When an O atom (bonded to 2 In, 1 Ga and 1 Zn; 3.55 Å from the defect) at interstitial H (charge +1; as a hydroxyl; nearest metals Ga at 2.5 Å, Zn at 2.6 Å, Zn at 2.7 Å, In at 2.7 Å and Zn at 3.1 Å) in InGaZnO₄ in the amorphous state is calculated with HSE06 on r²SCAN geometries (remark: such values missed their lab check; a learned potential made the glass), the C_Q (e²qQ/h) of ¹⁷O is 3.93 MHz.
We ran r2SCAN on an O atom (bonded to 1 In, 1 Ga and 3 Zn; to 1 Ga and 3 Zn without the defect; 3.02 Å from the defect) at an O vacancy (charge 0; the missing O was bonded to 1 In, 2 Ga and 1 Zn; nearest metals In at 1.7 Å, Ga at 2.0 Å, Zn at 2.1 Å, Ga at 2.2 Å and In at 3.7 Å) in amorphous In-Ga-Zn-O (In:Ga:Zn = 3:1:2) (remark: such values missed their lab check; a learned potential made the glass; it may ionize in a larger cell) and found that its C_Q (e²qQ/h) of ¹⁷O is 2.46 MHz and its quadrupolar asymmetry parameter ηQ is 0.46.
We ran LAK on r²SCAN geometries on an O atom (bonded to 2 In and 1 Ga; 2.99 Å from the defect) at interstitial H (charge +1; as a hydroxyl; nearest metals Ga at 2.4 Å, Ga at 2.5 Å, In at 2.5 Å, Ga at 2.8 Å and Ga at 2.9 Å) in In-Ga-O in the amorphous phase (In:Ga at. ratio 1:5) (remark: such values missed their lab check; a learned potential made the glass) and found that its C_Q (e²qQ/h) of ¹⁷O is 3.84 MHz.
We ran HSE06 on r²SCAN geometries on an O atom (bonded to 3 In; 3.25 Å from the defect) at an O vacancy (charge +2; the missing O was bonded to 3 In; nearest metals In at 2.1 Å, In at 2.1 Å, In at 2.3 Å, In at 3.5 Å and In at 3.6 Å) in In₂O₃ in the amorphous state (remark: such values missed their lab check; a learned potential made the glass; includes a lasting rearrangement of the glass) and found that its C_Q (e²qQ/h) of ¹⁷O is 5.80 MHz.
We ran r2SCAN on an O atom (bonded to 3 In at 2.05 to 2.18 Å) in amorphous In-Ga-Zn-O (In:Ga:Zn = 2:1:1) (undefected host, quenched structure no. 2) (remark: such values missed their lab check; a learned potential made the glass) and found that its C_Q (e²qQ/h) of ¹⁷O is 3.45 MHz and its quadrupolar asymmetry parameter ηQ is 0.55.
When an O atom (bonded to 1 In and 2 Ga at 1.81 to 2.34 Å) in In-Ga-O in the amorphous phase (In:Ga at. ratio 1:1) (undefected host, quenched structure no. 4) is calculated with r²SCAN with semicore states (remark: such values missed their lab check; a learned potential made the glass), the C_Q (e²qQ/h) of ¹⁷O is 5.71 MHz.
When an O atom (bonded to 1 In, 1 Ga and 2 Zn; 2.47 Å from the defect) at an O vacancy holding two H (charge 0; as two H on metals; the missing O was bonded to 3 In and 1 Zn; nearest metals Zn at 2.1 Å, In at 2.2 Å, In at 2.3 Å, In at 2.5 Å and Zn at 3.1 Å) in amorphous In-Ga-Zn-O (In:Ga:Zn = 4:2:3) is calculated with HSE06 on r²SCAN geometries (remark: such values missed their lab check; a learned potential made the glass), the C_Q (e²qQ/h) of ¹⁷O is -2.20 MHz.